First-principles data

PBEsol ΔSCF on r2SCAN geometries run on indium gallium zinc oxide [P2/m], point defect Hf_In, Ga and Zn ordered in rows, charge +1, on the In site with 6 O at 2.17 to 2.23 Å, atom: O with 1 Ga at 1.88 Å, 2 Zn at 2.00 Å and 1 Hf at 2.33 Å, 2.3 Å from the defect (remark: such values missed their lab check) finished: O 1s binding energy shift with respect to the corresponding site in the pristine bulk = 0.36 eV, O 1s core-level shift with respect to the site-averaged pristine bulk value = 0.46 eV